{"compound": "NO₂Ti₆", "space_group": "#162", "system": "neutral B at an interstitial site, supercell size: 27 atoms", "method": "r2SCAN meta-GGA", "greatest distance moved by any host atom [Å]": 0.103}